Simulation summary

Co2AgCuAl6 (space group P3m1), at 12 GPa by AM05 -> density of states N(E) averaged over approximately EF ± 0.2 eV 0.345 states/eV per atom
V2MoO8 (space group Cmm2), +1% biaxial strain in the (010) plane by PBEsol -> mh* (harmonic average over directions) 1.931 m_e, E_strain 1.291 meV/atom, avg. in-plane stress (+ = tension) 1.831 GPa